First-principles data

Calculations on Cl2I4TiTl2 (space group C2/m) with r2SCAN+rVV10 shifted to the HSE06 gap yield a calculated energy difference ΔE (absorption onset minus band gap) of 0.31 eV, a direct absorption onset at α = 10 μm⁻¹ of 2.24 eV, an α_direct at λ = 589 nm of 2.0 per μm and a limiting efficiency of a 0.5-micrometre-thick solar cell based on the direct absorption spectrum of 18.4 %.
Calculations on AsInS3 (space group Pnma) with r2SCAN+rVV10 yield a number of 5s electrons per indium atom in filled states of 0.9, an In 5s-band center vs. VBM (occupied states) of -5.86 eV, a number of 5p electrons per indium atom in filled states of 1.6, a number of 4s electrons per arsenic atom in filled states of 1.9, an As 4s-band center vs. VBM (occupied states) of -10.06 eV and a number of 4p electrons per arsenic atom in filled states of 2.6.
With DFT (r2SCAN), we obtain for CaTeO3 (space group Pnma) an electron DOS mass mde of 4.9 m_0, an effective density of states for electrons at T = 300 K of 2.8e+20 cm⁻³, an energy separation between the two lowest conduction bands of 0.00 eV, a valence-band hole effective mass of 1.5 m_0, a hole density-of-states effective mass of 2.1 m_0 and a valence band effective density of states Nv at 300 K of 7.8e+19 cm⁻³.
Calculations on AuCaYZn (space group F-43m) with DFT (r2SCAN) yield a partial DOS of Ca 3d states at EF per eV and Ca atom of 0.36, a partial DOS of Y 4d states at EF per eV and Y atom of 0.96, a partial DOS of Au 5d states at EF per eV and Au atom of 0.075 and a partial DOS of Zn 3d states at EF per eV and Zn atom of 0.008.
With hybrid DFT (HSE06), we obtain for CaCoP2O7 (space group P21/c) a largest magnitude of the magnetisation integrated over one Co-centred atomic sphere of 2.60 μ_B.
Calculations on BaMg2Pt (space group Cmcm) with DFT (r2SCAN) yield a C11 of 73.0 GPa, a C12 of 24.2 GPa, a C13 of 35.6 GPa, a C22 of 51.0 GPa, a C23 of 20.6 GPa and a C33 of 66.3 GPa.
Calculations on BrIn5Se5 (space group Pmn21) with r2SCAN+rVV10 yield an effective hole mass along the crystallographic c axis of 0.64 m_0, an a-axis hole effective mass of 0.72 m_0 and a b-axis hole mass mh,b of 1.2 m_0.
Calculations on Mn2Ta3 (space group P4/mmm) with DFT (r2SCAN) yield an unscreened Drude plasma frequency ħω_p of 4.32 eV, an unscreened plasma energy (minimum over polarisation directions) of 3.27 eV, a first (lowest) plasmon energy of 22.16 eV, a solar absorptance of an opaque sample of 42 %, a luminous transmittance T_lum for a 10 nm thin film of 14 % and a bandwidth of hyperbolic dispersion of 0.00 eV.
Calculations on CaIr2Ta (space group P4/mmm) with DFT (r2SCAN) yield an Im ε_inter at ħω = 0.5 eV of 32, an Im ε_inter at ħω = 0.75 eV of 30, an Im ε_inter at ħω = 1 eV of 27, an Im ε_inter at ħω = 1.25 eV of 27, an Im ε_inter at ħω = 1.5 eV of 31 and an Im ε_inter at ħω = 2 eV of 15.
Calculations on Heusler AlPd2Zr with DFT (r2SCAN) yield an Im ε_inter at ħω = 3 eV of 9.0 and an Im ε_inter at ħω = 5 eV of 13.
Calculations on NO4Pr (space group Aem2) with r2SCAN+rVV10 yield a b-axis hole mass mh,b of 1.5 m_0 and an effective hole mass along the crystallographic c axis of 8.8 m_0.
With DFT (r2SCAN), we obtain for PtRh2Sb (space group Immm) a product of resistivity and electron mean free path along the least favourable axis of 11.3 ×10⁻¹⁶ Ω m².
Calculations on CaCoIn6 (space group P4/mmm) with DFT (r2SCAN) yield a formation energy per atom of -0.2 eV atom⁻¹.
With DFT (r2SCAN), we obtain for Cu4Hf3Sn4 (space group I-42m) a main component Vzz of the EFG tensor at Cu of 0.59 ×10²¹ V/m², an asymmetry parameter of the electric field gradient at Cu of 0.61, a magnitude of e²qQ/h at the Cu site of 3.14 MHz and a highest ν_NQR(Cu) of 1.66 MHz.
Calculations on Al2CuNi3Ti2 (space group P3m1) with DFT (r2SCAN) (remark: metallic, and in good metals electrons carry most of the heat) yield a B/G of 2.11, a longitudinal wave speed cL of 6.61 km s⁻¹, a shear wave velocity of 3.56 km s⁻¹, a mean acoustic wave velocity of 3.97 km s⁻¹, a ΘD of 500 K and a minimum lattice thermal conductivity of 1.4 W/(m·K).
Calculations on K2MgPt2O6 (space group C2/m) with DFT (r2SCAN) yield a B/G of 1.94, a longitudinal wave speed cL of 4.94 km s⁻¹, a shear wave velocity of 2.73 km s⁻¹, a mean acoustic wave velocity of 3.04 km s⁻¹, a ΘD of 378 K and a minimum lattice thermal conductivity of 1.0 W/(m·K).